With DFT (r2SCAN), we obtain for an YNi3B2(20-21) slab in P6/mmm, #191 (nonmagnetic calculation) a surface energy σ of 1.78 J/m2. Calculations on a Ba3GaN3(0001) slab in P6_3/m, #176 with DFT (r2SCAN) yield a surface energy σ of 0.43 J/m2. Calculations on KRh2Sb2 in Pnma, #62 with r2SCAN+rVV10 yield a calculated density of 6.91 g/cm³, an E_compound − E_competing phases of 122 meV per atom, a cohesive energy Ec of 4.04 eV per atom and a total density of states (TDOS) at EF of 0.47 per eV per atom. Experiment gives InSe (phase not stated) an electronic permittivity of 4.9 (along c). With DFT (r2SCAN), we obtain for epsilon-InSe a r2SCAN-calculated ε_inf of 7.60. Calculations on Mo2SbAs3Te4 in P3m1, #156 with r2SCAN+rVV10 yield a calculated density of 6.46 g/cm³, an E_compound − E_competing phases of 60 meV per atom and a cohesive energy Ec of 3.55 eV per atom. Calculations on Zr3O3N2 in Cmc2_1, #36 with DFT (r2SCAN) yield a rigidity modulus of 75 GPa and an elastic modulus of 200 GPa. With DFT (r2SCAN), we obtain for B2 CuBe a ΔEf of -0.11 eV per atom. Calculations on Pb4Ir4O13 in F-43m with DFT (r2SCAN) yield a magnetization M of 0.00 Bohr magnetons per atom. With DFT (r2SCAN), we obtain for Rb3Y18Sn4Se17 in C2/m, #12 an E_surf for the lowest-energy termination of the most easily formed face of 0.38 J/m2 and a work function Φ for the most stable facet and termination of 0.81 eV. Calculations on Tm2Ru2Sn in P4/mbm, #127 with DFT (r2SCAN) (remark: 4f moments left out) yield a magnetization M of 0.00 Bohr magnetons per atom. Calculations on orthorhombic NiGe in Pnma with DFT (PBEsol) yield a magnetization M of 0.00 Bohr magnetons per atom. With BEEF-vdW, on RPBE's structures, we obtain for a Cu3AsTe4(112) slab in I-42m, #121 (slab: large) a ΔE_ads of H* (DFT, BEEF-vdW) of -0.09 eV, a CO adsorption energy (BEEF-vdW) of -0.62 eV and a BEEF-vdW adsorption energy difference E_ads(H) − E_ads(CO) of 0.53 eV.